P63/mmc Ti(0001) on Pc Ag2ZnSiS4(010) was studied in r2SCAN+rVV10 with HSE06 band edges (remark: this method failed a lab check: a barrier's change between two metals on one substrate), where its barrier height Φ_Bn equals 0.795 eV and its barrier height Φ_Bp equals 2.19 eV.
single-layer GeSe supported on Nb2CS2 was studied in r2SCAN+rVV10 with HSE06 band edges (remark: this method failed a lab check: a barrier's change between two contacts, against spectra), where its barrier height Φ_Bn equals 1.80 eV and its barrier height Φ_Bp equals 0.0689 eV.
Pb(100) deposited on cubic ZnS(100) was studied in r2SCAN+rVV10 with HSE06 band edges (remark: this method failed a lab check: a barrier's change between two metals on one substrate), where its barrier height Φ_Bn equals 1.72 eV and its barrier height Φ_Bp equals 1.69 eV.
CuAl(10-1) deposited on Sr2Si(010) was studied in r2SCAN+rVV10 with HSE06 band edges (remark: this method failed a lab check: a barrier's change between two metals on one substrate), where its barrier height Φ_Bn equals 0.143 eV and its barrier height Φ_Bp equals 0.649 eV.
Within r2SCAN+rVV10 with HSE06 band edges, Ru(0001) on ZrSiO4(101) (zircon structure) is found to have a barrier height Φ_Bn of 2.97 eV.
Within r2SCAN+rVV10 with HSE06 band edges, P-62m TaN(11-20) on F-43m AlSb(110), fit 2 (remark: this method failed a lab check: a barrier's change between two metals on one substrate) is found to have a barrier height Φ_Bn of 1.02 eV and a barrier height Φ_Bp of 0.530 eV.
Experimentally, Ni on HfO2 has a Schottky barrier for electrons of 3.4 eV (ALD film on (100) Si, internal photoemission). Within r2SCAN+rVV10 with HSE06 band edges, the Ni(001)–polar orthorhombic hafnia-type HfO2(110) interface is found to have a barrier height Φ_Bn of 2.97 eV.
P213 RhSi(111) on P63mc ZnO(0001)B, fit 2 was studied in r2SCAN+rVV10 with HSE06 band edges (remark: this method failed a lab check: a barrier's change between two metals on one substrate), where its barrier height Φ_Bn equals 0.160 eV and its barrier height Φ_Bp equals 2.36 eV.
Ti2AlN(0001) deposited on AlSb(111)B, fit 2 was studied in r2SCAN+rVV10 with HSE06 band edges (remark: this method failed a lab check: a barrier's change between two metals on one substrate), where its barrier height Φ_Bn equals 1.19 eV and its barrier height Φ_Bp equals 0.363 eV.
Within r2SCAN+rVV10 with HSE06 band edges, VH2(111) deposited on K3Sb(0001) (remark: this method failed a lab check: a barrier's change between two metals on one substrate) is found to have a barrier height Φ_Bn of 0.646 eV and a barrier height Φ_Bp of 0.223 eV.
FeAl3Si2(001) deposited on BaSnO3(100) was studied in r2SCAN+rVV10 with HSE06 band edges (remark: this method failed a lab check: a barrier's change between two metals on one substrate), where its barrier height Φ_Bn equals -0.949 eV and its barrier height Φ_Bp equals 3.53 eV.
Within r2SCAN+rVV10 with HSE06 band edges, Pm-3m PrCd(110) on R-3c LaAlO3(10-14) (remark: this method failed a lab check: a barrier's change between two metals on one substrate; 4f levels left out) is found to have a barrier height Φ_Bn of 0.798 eV and a barrier height Φ_Bp of 4.45 eV.
Zr on CdS(0001) was studied in r2SCAN with HSE06 band edges (remark: this method failed a lab check: a barrier's change between two contacts on one III–V crystal; this method failed a lab check: a barrier's change between two nitrides or other such compounds on Si or Ge), where its barrier height Φ_Bn equals -0.503 eV and its barrier height Φ_Bp equals 2.67 eV.
Experimentally, In on C (diamond) has a Schottky barrier for holes of 0.81 eV ((001) face, hydrogen-terminated surface, I-V). I4/mmm In(001) on Fd-3m C(100), fit 4 was studied in r2SCAN+rVV10 with HSE06 band edges (remark: this method failed a lab check: a barrier's change between two metals on one substrate), where its barrier height Φ_Bn equals 4.18 eV and its barrier height Φ_Bp equals 1.13 eV.
In the lab, Mg on GaP shows a Schottky barrier for electrons of 1.04 eV (300 K, n-type, highest reported value). Within r2SCAN with HSE06 band edges, Mg on GaP(001) (remark: this method failed a lab check: a barrier's change between two contacts on one III–V crystal; this method failed a lab check: a barrier's change between two nitrides or other such compounds on Si or Ge) is found to have a barrier height Φ_Bn of 0.841 eV and a barrier height Φ_Bp of 1.39 eV.
the YAs/InAs(001) contact was studied in r2SCAN with HSE06 band edges (remark: this method failed a lab check: a barrier's change between two contacts on one III–V crystal; this method failed a lab check: a barrier's change between two nitrides or other such compounds on Si or Ge), where its barrier height Φ_Bn equals -0.0836 eV and its barrier height Φ_Bp equals 0.333 eV.
Within r2SCAN with HSE06 band edges, the Yb/BAs(110) contact (remark: this method failed a lab check: a barrier's change between two contacts on one III–V crystal; this method failed a lab check: a barrier's change between two nitrides or other such compounds on Si or Ge) is found to have a barrier height Φ_Bn of 1.38 eV and a barrier height Φ_Bp of 0.381 eV.
Within r2SCAN+rVV10 with HSE06 band edges, P63/mmc Nb2GaC(0001) on P63mc AlN(11-20), fit 3 (remark: this method failed a lab check: a barrier's change between two metals on one substrate) is found to have a barrier height Φ_Bn of 2.30 eV and a barrier height Φ_Bp of 3.35 eV.
Within r2SCAN+rVV10 with HSE06 band edges, TaB2(10-12) deposited on BaTe(100) (remark: this method failed a lab check: a barrier's change between two metals on one substrate) is found to have a barrier height Φ_Bn of 0.264 eV and a barrier height Φ_Bp of 1.78 eV.
TaN on CdSe(000-1) was studied in r2SCAN with HSE06 band edges (remark: this method failed a lab check: a barrier's change between two contacts on one III–V crystal; this method failed a lab check: a barrier's change between two nitrides or other such compounds on Si or Ge), where its barrier height Φ_Bn equals -0.111 eV and its barrier height Φ_Bp equals 1.53 eV.
Al(100) deposited on tetragonal GeO2(100) was studied in r2SCAN+rVV10 with HSE06 band edges (remark: this method failed a lab check: a barrier's change between two metals on one substrate), where its barrier height Φ_Bn equals -0.118 eV and its barrier height Φ_Bp equals 3.87 eV.
Within r2SCAN+rVV10 with HSE06 band edges, Ag2F(01-11) deposited on monoclinic Ga2O3(100), fit 2 (remark: this method failed a lab check: a barrier's change between two metals on one substrate) is found to have a barrier height Φ_Bn of 0.685 eV and a barrier height Φ_Bp of 3.48 eV.
Within r2SCAN with HSE06 band edges, the Gd/CdSe(10-10) contact (remark: this method failed a lab check: a barrier's change between two contacts on one III–V crystal; this method failed a lab check: a barrier's change between two nitrides or other such compounds on Si or Ge; 4f levels left out) is found to have a barrier height Φ_Bn of -0.454 eV and a barrier height Φ_Bp of 1.87 eV.
the RuAl(110)–polar orthorhombic hafnia-type ZrO2(110) interface was studied in r2SCAN+rVV10 with HSE06 band edges, where its barrier height Φ_Bn equals 2.01 eV.
the V/Ga2AsP(001) contact was studied in r2SCAN with HSE06 band edges (remark: this method failed a lab check: a barrier's change between two contacts on one III–V crystal; this method failed a lab check: a barrier's change between two nitrides or other such compounds on Si or Ge), where its barrier height Φ_Bn equals 1.11 eV and its barrier height Φ_Bp equals 0.698 eV.
Within r2SCAN+rVV10 with HSE06 band edges, single-layer ZrS3 supported on TiS2 (remark: this method failed a lab check: a barrier's change between two contacts, against spectra) is found to have a barrier height Φ_Bn of 1.15 eV and a barrier height Φ_Bp of 0.873 eV.
TiSb2(101) deposited on Na2Te(110) was studied in r2SCAN+rVV10 with HSE06 band edges (remark: this method failed a lab check: a barrier's change between two metals on one substrate), where its barrier height Φ_Bn equals 0.930 eV and its barrier height Φ_Bp equals 1.79 eV.
NiSi2(110) deposited on Bi4Ge3O12(110) was studied in r2SCAN+rVV10 with HSE06 band edges (remark: this method failed a lab check: a barrier's change between two metals on one substrate), where its barrier height Φ_Bn equals 1.97 eV and its barrier height Φ_Bp equals 2.61 eV.
Within r2SCAN+rVV10 with HSE06 band edges, Fm-3m TiN(100) on Fm-3m Li3Sb(110), fit 2 (remark: this method failed a lab check: a barrier's change between two metals on one substrate) is found to have a barrier height Φ_Bn of 0.645 eV and a barrier height Φ_Bp of 0.384 eV.
Within r2SCAN+rVV10 with HSE06 band edges, P-6m2 MoP(10-10) on Fm-3m NaF(100) (remark: this method failed a lab check: a barrier's change between two metals on one substrate) is found to have a barrier height Φ_Bn of 5.73 eV and a barrier height Φ_Bp of 3.11 eV.
Within r2SCAN+rVV10 with HSE06 band edges, Sn(101) deposited on MgO(100) (remark: this method failed a lab check: a barrier's change between two metals on one substrate) is found to have a barrier height Φ_Bn of 3.88 eV and a barrier height Φ_Bp of 2.81 eV.
MoB(001) deposited on TaRuSb(100) was studied in r2SCAN+rVV10 with HSE06 band edges (remark: this method failed a lab check: a barrier's change between two metals on one substrate), where its barrier height Φ_Bn equals 0.681 eV and its barrier height Φ_Bp equals 0.566 eV.